DFT results

InGaZnO4 (amorphous, low density, 4.75 g/cm³), O atom (bonded to 1 Ga and 2 Zn; 3.73 Å from the defect) at interstitial H (charge -1; as a hydroxyl; nearest metals Ga at 2.4 Å, Ga at 2.5 Å, Zn at 2.5 Å, Zn at 3.2 Å and In at 3.4 Å)
functional: HSE06 on r2SCAN geometries
remark: such values missed their lab check; a learned potential made the glass; metals trap two of the electrons, and in HSE06 such forms are almost never as stable as charge +1; includes a lasting rearrangement of the glass
¹⁷O NMR quadrupolar coupling parameter C_Q: 5.67 MHz

elemental tantalum (Ta) (Im-3m), substrate-free layer, 0.67 nm thick, parallel to the (111) plane, number of atomic layers N = 7
functional: PBEsol on rescaled r2SCAN geometries
remark: this method missed its lab check on elements' work functions
Φ: 3.85 eV

α-quartz SiO2 (P3221), interstitial Au, in the growth that favours it most, with chemical potentials relative to the elements of 0 eV for Au
functional: r2SCAN with HSE06 band edges
remark: a lower state may be missing; not checked against measurements
defect formation energy at the valence band maximum (q = +1): 0.21 eV
defect formation energy at the valence band maximum (q = 0): 5.22 eV
defect formation energy at the valence band maximum (q = -1): 10.12 eV
formation energy (E_F = E_g/2): 4.11 eV

a-HfO2 with OH coverage of 6.7 nm⁻², surface O atom (bonded to H and 2 Hf, and to Hf of the adsorbate; donating an H bond to O; 2.5 Å below the adsorbate-free surface's top heavy atom) beside intact adsorbed HfF4, surface coverage 0.84 nm⁻²
functional: r2SCAN+rVV10
remark: one small patch, and a learned potential made the glass
d_O-H: 1.03 angstrom
shortest O–Hf bond length: 2.11 angstrom
length of the longest oxygen–hafnium bond: 2.33 angstrom
length of the O-Hf bond to the adsorbed species: 2.34 angstrom
H···O distance as donor D in D–H···O: 1.45 angstrom

gas-phase reaction SiMe4 → SiMe3 + Me
functional: PBE0-D3(BJ)
initial-state Si-C bond length for the ligand that is lost: 1.876 angstrom
cumulative Wiberg-Mayer bond order of the leaving ligand to the remaining fragment: 0.89
relaxed force constant of the cleaved bond, before cleavage: 283 N/m
net Bader charge on the leaving group in the reactant: -0.71 e
electronic dissociation energy to frozen fragments: 425 kJ mol⁻¹

amorphous Al2O3 on amorphous Si3N4, N atom (bonded to 1 Si at 1.71 Å and 3 Al at 1.85 to 1.98 Å; 0.6 Å into the amorphous Al2O3 from the interface) in a stack
functional: HSE06 ΔSCF
remark: atoms' shifts narrowly missed their lab check; one small model of the interface; the band offset between the layers probably has the wrong sign
core-level shift (CLS) of N 1s from its mean binding energy at interior sites of the amorphous Si3N4: 0.01 eV

gaseous SeH(SiH3), name: hydrido(silyl)selenium
functional: r2SCAN-D4//ωB97X-D3(BJ)
remark: not checked against measurements
vertical ionization potential: 9.32 eV
adiabatic ionization potential: 9.12 eV

Cu (Fm-3m), randomly placed Si atoms on Cu sites, 2.9 per 100 lattice sites
functional: r2SCAN on PBEsol geometries
Fermi-level DOS per atom: 0.29 states/(eV atom)

Sm-doped monoclinic Hf0.5Zr0.5O2 (P21/c) with Sm on 18.8% of cation sites and charge-compensating vacancies on 4.69% of O sites, unstressed, disorder represented by a single Hf13Zr13Sm6O61 quasirandom cell
functional: DFT-LDA
remark: not checked against measurements; 4f levels left out
computed bandgap (counting any defect levels): 3.7 eV

a shorted capacitor of wurtzite AlN (0001) between Rh(001) electrodes, 8 cation planes thick, fcc Rh strained to fit the film, abrupt single-domain model
functional: r2SCAN+rVV10
remark: not checked against measurements
bulk-normalized out-of-plane polarization at the film's midplane: 100 %

fluorinated monoclinic ZrO2(-111), with 18.0 F per nm², reaction Zr(acac)* + 3 F* → Zr vacancy + ZrF3(acac)(g) at a top Zr atom (originally bonded to already come out onto the surface, 6.4 Å from its site, and has 6 F), in a rebuilt form of the surface, 1.33 nm² cell
functional: HSE06-D3(BJ)//r2SCAN+rVV10
remark: not checked against measurements; includes a rearrangement of the surface; the surface has many rebuilt forms, and lower ones may exist; the surface is metastable, as it has a lower form
desorption energy of the volatile etch product: 3.25 eV

4H-polytype SiC, (000-1) surface with bilayer steps, remaining dangling bonds terminated by H, reaction SiCl4(g) → SiCl3* + Cl* (dissociative adsorption; SiCl3 goes to the C atom and Cl to the Si atom) at an atom of a step's edge and the lower terrace's nearest (bare Si and bare C), 2.62 nm² simulation cell
functional: rev-vdW-DF2//r2SCAN+rVV10
remark: not checked against measurements
energy of adsorption before reaction, with negative values for bound states: -0.39 eV
E(product) − E(separated reactants): -1.27 eV

F* + HI* → I* + HF* on Ru(0001)
functional: rev-vdW-DF2
transition-state I–H bond length for the bond being broken: 1.70 angstrom
length of the forming H-F bond in the transition state: 2.31 angstrom
abs(ν_imag) at the TS, rigid slab: 47 cm-1
Q_ads^TS (Bader, net): -0.48 e
ZPE difference between transition state and initial state: 0.00 eV

a Si dangling bond (backed by three Si) near the interface of SiO2 on Si(001), 0.7 Å into the Si from interface 2, total charge +1, reaction: Si-H + H in a bond of the channel → bare Si + H2
functional: HSE
remark: one path at one site in one model; an end point may not be fully relaxed; this method missed its lab check
energy of the transition state relative to the final state: 0.32 eV

In-Zn-O in the amorphous phase (In:Zn at. ratio 1:3), O atom (bonded to 1 In and 3 Zn; 2.80 Å from the defect) at interstitial H (charge +1; as a hydroxyl; nearest metals Zn at 2.3 Å, Zn at 2.4 Å, Zn at 2.5 Å, Zn at 2.6 Å and Zn at 2.7 Å)
functional: HSE06 on r2SCAN geometries
remark: such values missed their lab check; a learned potential made the glass; the sign means little, as η is near 1
¹⁷O NMR quadrupolar coupling parameter C_Q: 0.97 MHz

an isolated pair of neutral V and Cd atoms, lowest electronic state found, classical scattering by the repulsive part of the potential, by centre-of-mass energy
functional: scalar-relativistic CCSD(T)
remark: not checked against measurements
cross section for momentum transfer at an energy of 100 eV: 4.31 Å²
cross section for momentum transfer at an energy of 300 eV: 2.59 Å²
cross section for momentum transfer at an energy of 1000 eV: 1.40 Å²
cross section for momentum transfer at an energy of 3000 eV: 0.731 Å²

bare InAs(110)
functional: HSE06+D3(BJ)//r2SCAN+rVV10
remark: a thin slab's edges, which may be those of its other face
valence band maximum relative to the vacuum level: -5.23 eV
conduction band minimum relative to the vacuum level: -3.97 eV

bilayer of α-In2Se3-type Ga2Se3 (fourfold side down) in AbBcA AbBcA stacking, stacking sequence read from the bottom up, capital letters denote anions
functional: HSE06-D3(BJ) on r2SCAN+rVV10 geometries
remark: not checked against measurements; sensitive to the layer spacing, which this method didn't relax
energy relative to AbBcA BcCaB stacking: 126.31 meV per unit cell

dimagnesium plumbide (Mg2Pb) (Pnma), r²SCAN geometry, b < a < c setting
functional: GGA-PBEsol
G/A (ballistic) across (001): 0.274 ×10¹⁵ S/m²
G/A (ballistic) across (100): 0.313 ×10¹⁵ S/m²
G/A (ballistic) across (010): 0.341 ×10¹⁵ S/m²
G/A (ballistic) across (110): 0.346 ×10¹⁵ S/m²
G/A (ballistic) across (101): 0.304 ×10¹⁵ S/m²
G/A (ballistic) across (011): 0.339 ×10¹⁵ S/m²

Ti(OMe)4 adsorbed on bare NiAl(110), not dissociated, surface concentration 1.08E14 cm-2
functional: rev-vdW-DF2
remark: the same calculation in r2SCAN+rVV10 missed its lab check; counts from the monomer, though the vapour can be largely dimers
adsorption energy (negative if bound): -2.23 eV

gas-phase dissociation Ta(NtBu)Cl → Ta(NtBu) + Cl
functional: r2SCAN-D4//ωB97X-D3(BJ)
remark: not checked against measurements
BDE at 0 K: 4.82 eV

a-Al2O3 with OH coverage of 7.2 nm⁻², surface O atom (bonded to 3 Al, and to Hf of the adsorbate; 1.8 Å below the adsorbate-free surface's top heavy atom) beside intact adsorbed HfCl4, surface coverage 0.90 nm⁻²
functional: r2SCAN+rVV10
remark: one small patch, and a learned potential made the glass; the surface is metastable, as it has a lower form; a bond of the surface opens
shortest O–Al bond length: 1.85 angstrom
length of the longest oxygen–aluminum bond: 1.97 angstrom
length of the O-Hf bond to the adsorbed species: 2.31 angstrom

HF on bare tetragonal rutile GeO2(110), coverage 0.93 per nm², reacted: split into F (on Ge) and H (on O), 1 F-H bond opened
functional: r2SCAN+rVV10
E_c^nl contribution to E_ads: -0.13 eV

amorphous SiBCN with 8% H (modelled as Si28B24N54C8H10), reaction Si-N + H2 → Si-H + H-N of one molecule with one Si-N bond, at one 1.74 Å bond picked as typical, with the attacked Si bonded to 4 N, and the leaving N to 1 B and 2 Si at angles of 116° and 121° to the bond, at the transition state
functional: r2SCAN+rVV10
remark: the glass is a bond-switching model; other bonds change too; the attacked bond doesn't fully break
imaginary frequency ν‡ with the rest of the glass network frozen: 1181 cm-1
interatomic distance from the attacked Si center to the leaving-group N: 1.90 angstrom
interatomic distance from the attacked Si center to the attacking H of the reacting molecule: 1.68 angstrom
distance between the attacking H of the molecule and the transferred H: 1.15 angstrom
separation between the departing nitrogen and the hydrogen being transferred: 1.22 angstrom

HNMe2 adsorbed on GaN(0001), with OH on three in four of the top Ga atoms and H2O on the rest, not dissociated, surface concentration 0.95E14 cm-2
functional: r2SCAN+rVV10
remark: not checked against measurements; the slab has an unscreened polarization field; the surface is metastable, as it has a lower form; at best metastable, as a reacted form is lower in r2SCAN+rVV10
adsorption energy (negative if bound): -0.73 eV

a-Si3N4 with an areal density of 4.3 per nm² for NH2 and 4.3 per nm² for NH, (tert-butyl)(dimethylamino)dimethylsilane adsorbed, 1.16 nm² periodic slab model
functional: rev-vdW-DF2//r2SCAN+rVV10
remark: not checked against measurements; one patch of a glass that a learned potential made; the slab has a lower form
adsorption energy for molecular (undissociated) adsorption, negative if favourable: -0.63 eV

a Si vacancy with added 2 H near the interface of SiO2 on the polar faces of 4H-SiC, 3.2 Å into the 4H-SiC from interface 1, the Si face, (0001), of 4H-SiC against SiO2
functional: HISS
remark: one site in one model; the defect moves or rebonds away from this site; not checked against measurements
passivation reaction energy E_r w.r.t. H2 molecules, with the Fermi energy at the centre of the 4H-SiC band gap (negative values exothermic): -3.69 eV

gaseous IrH2Cl2, name: dichlorodihydridoiridium
functional: ωB97M-V//ωB97X-D3(BJ)
Ir 5d AO contribution to the ionized MO (vertical ionization): 56 %
Cl 3p AO contribution to the ionized MO (vertical ionization): 44 %
RMS radius of the vertically ionized orbital: 1.9 angstrom

amorphous In-Ga-Zn-O (In:Ga:Zn = 3:2:1), O atom (bonded to 2 In, 1 Ga and 1 Zn; 3.49 Å from the defect) at interstitial H (charge -1; as H on metal; nearest metals In at 1.9 Å, In at 2.0 Å, Ga at 2.8 Å, Ga at 3.0 Å and In at 3.5 Å)
functional: LAK on r2SCAN geometries
remark: such values missed their lab check; a learned potential made the glass; the structure isn't a minimum in HSE06; usually not the lowest form at this charge
¹⁷O NMR quadrupolar coupling parameter C_Q: 3.39 MHz

thermally activated molybdenum ALD on (110)-oriented Mo with (η5-C5H5)Mo(CO)3H in the first half-cycle and N2H4 in the second, doses: 10 Pa for 2 s then 100 Pa for 10 s, with 5 s purges
functional: a mean-field microkinetic model on optB88-vdW//rev-vdW-DF2 (worse than guessing on published processes)
remark: this model missed its lab check; the model has no sink for the precursor's carbon, so any that stays limits growth; saturation is unsure, as dense layers rebuild the surface; self-limited growth, with solid C favoured
net growth per cycle (GPC) of Mo at 400 °C: 1.2 atoms/nm²

aqueous conversion of [Fe(CN)4(H2O)2]⁻ (octahedral, doublet, ligand bound by 4 C) to [Fe(CN)4(H2O)2]⁻ (octahedral, sextet, ligand bound by 4 C), ligand, in any protonation state: cyanide
functional: ωB97M-V/SMD//B3LYP-D4 with no outer waters
remark: not checked against measurements
Gibbs energy change under standard-state conditions at 25 °C: 60.4 kJ mol⁻¹

*SiF2CH3 → *CH3 + *SiF2 on the Si-terminated (112) facet of tetragonal-phase WSi2
functional: RPBE//rev-vdW-DF2
remark: not checked against measurements
Δ_rE for separately adsorbed species: 0.05 eV